Simulation summary

[DD-r2SCANH] Li2TlI3 in P-4m2: theoretical width of the largest electronic gap close to EF = 4.723 eV, theoretical electronic gap between occupied and empty levels = 4.723 eV